{"formula": "PtCu", "sg": "C2", "case": "under biaxial strain of -2.4% in the (100) plane", "xc": "r2SCAN", "atomic volume [Å³ per atom]": 13}
{"formula": "CdAl₂O₄", "sg": "P2₁/m", "xc": "PET-MAD-S 1.6 (machine-learned potential)", "atomic volume [Å³ per atom]": 10}